Calculated properties

When Si-site Mn at the coherently matched interface of TiSi2(001) (C54 structure) with SiO2(0001) (α-quartz, O termination) (substituting on the most open Si site, one solute atom per 0.59 nm², matched at 1:1 surface cells, rotated by 0.1°, SiO2 strained by -2.9% and -3.4%, with a the shortest axis and c the longest) is calculated with r2SCAN (remark: not checked against measurements; an idealized interface, with no sites tried inside the SiO2), the solute segregation energy, referenced to a substitutional site in bulk TiSi2 (negative values favour segregation) is -0.35 eV.
We ran r2SCAN on Cl substituting for Si at the coincidence interface of C54 TiSi2(001) with bcc Ta(110) (substituting for Si 0.7 Å from the interface plane, one solute atom per 1.18 nm², matched at 6:15 surface cells, rotated by 10.7°, Ta strained by 1.6% and 0.2%, with a the shortest axis and c the longest) (remark: not checked against measurements; an idealized interface, with no sites tried inside the Ta) and found that its solute segregation energy, referenced to a substitutional site in bulk TiSi2 (negative values favour segregation) is -0.40 eV.
We ran r2SCAN on the C54 TiSi2(001)/TiN(111) (N-terminated) coincidence interface with Sb at a substitutional Si site (replacing Si 2.2 Å from the interface plane, one solute atom every 1.38 nm², surface cells coinciding 7:19, rotation angle 4.2°, TiN strained -3.1%/-3.6%, a-shortest, c-longest axis setting) (remark: not checked against measurements; an idealized interface, with no sites tried inside the TiN) and found that its solute segregation energy, referenced to a substitutional site in bulk TiSi2 (negative values favour segregation) is -0.68 eV.
When the Ni_Ti substitutional defect at the (113) twin boundary in C54-type TiSi2 (one solute atom per 0.72 nm², Miller indices for the setting with short a, intermediate b and long c) is calculated with r2SCAN (remark: not checked against measurements), the min E_seg vs. substitutional solute in bulk TiSi2 (E_seg < 0: segregation favored) is -1.89 eV.
When Ta substituting for Ti at the coincidence interface of C54 TiSi2(001) with Si-terminated 3C-SiC(111) (substituting for Ti 3.4 Å from the interface plane, one solute atom per 0.59 nm², matched at 3:7 surface cells, rotated by 10.7°, SiC strained by 1.6% and 1%, with a the shortest axis and c the longest) is calculated with r2SCAN (remark: not checked against measurements; an idealized interface, with no sites tried inside the SiC), the solute segregation energy, referenced to a substitutional site in bulk TiSi2 (negative values favour segregation) is 0.23 eV.
We ran r2SCAN on Si substituting for Ti at the coincidence interface of C54 TiSi2(001) with N-terminated wurtzite AlN(000-1) (substituting for Ti 3.0 Å from the interface plane, one antisite atom per 0.79 nm², matched at 4:9 surface cells, rotated by 0.1°, AlN strained by 2.5% and 1.9%, with a the shortest axis and c the longest) (remark: not checked against measurements; an idealized interface, with no sites tried inside the AlN) and found that its solute segregation energy, referenced to a substitutional site in bulk TiSi2 (negative values favour segregation) is -1.87 eV.